First-principles data

Se–Al in 3 µm of silicon, doped to 1.5e15 cm⁻³ by VASP (PBE, one k-point) -> position of the last level below the conduction band minimum (CBM) 0.158 eV, dark current density (log10) -16.8 A/cm²
zircon-type tantalum borate by an optimally tuned hybrid with spin-orbit coupling -> calculated E_gap 5.9 eV
Cs2Al2Si3O10 (Fdd2) by DD-r²SCANH with spin-orbit coupling -> calculated E_gap 9.2 eV
Zr6Au2O (I4/mmm) by r2SCAN meta-GGA -> calculated E_gap 0.0 eV